crystal	system	functional	result
gaseous WCl5(NHtBu)⁻	doublet, anion of: (tert-butylamido)pentachlorotungsten	ωB97X-D3(BJ)	Hirshfeld partial charge on tungsten 0.48 e; Hirshfeld q_min(Cl) -0.35 e; highest Hirshfeld charge on any Cl atom -0.22 e; Hirshfeld fragment charge, NH-t-Bu -0.18 e; Hirshfeld spin population on the W atom 0.81; min. Hirshfeld spin on one Cl atom 0.00
gaseous WOCl4(py)	name: tetrachlorooxo(pyridine)tungsten	ωB97X-D3(BJ)	Hirshfeld partial charge on tungsten 0.63 e; Hirshfeld partial charge on oxygen -0.23 e; per-atom Cl Hirshfeld charge -0.15 e; HPA charge on the py ligand 0.19 e